Simulation summary

Crystal, Space group, Case, Theory, Result
chalcopyrite magnesium germanium diphosphide, -, -, DFT (LDA), V/N 21 Å^3/atom
CsCl-type TiRu, -, -, DFT-r2SCAN, e-ph coupling constant 0.130; electron mean free path (EMFP) at 300 K 37.05 nm
hexagonal Mo₂AsN, "P6̄m2, #187", -, PET-OMAD-S (machine-learned potential), compression modulus 254 GPa
beta-trilithium nitride, -, -3% uniaxial strain along [1-100], DFT-PBEsol, calculated smallest direct gap 2.147 eV